| Compound | Symmetry | Method | Bulk elastic modulus [GPa] |
|---|---|---|---|
| Tl2AsBi | I-42d | PET-OMAD-S (machine-learned potential) | 38 |
| PbNaSb | P6_3mc | PET-MAD-S 1.6+D3(BJ) (machine-learned potential) | 25 |
| Nb7TaHf | Cm | PBEsol | 173 |
| AlIn3As2Sb2 | Fmm2 | PBEsol | 51 |